First-principles data

Calculations on orthorhombic YBi3O4Se2 in Amm2 (biaxially strained by +1% in the (001) plane, cell otherwise fixed) with PET-MAD-S 1.6 (machine-learned potential) yield an energy relative to the unstrained structure of 2.626 meV per atom and an avg. in-plane stress (+ = tension) of 2.248 GPa. Calculations on monoclinic In2Ga2NAs3 in Cm with r2SCAN+D4 yield an enthalpy of formation of -0.28 eV per atom.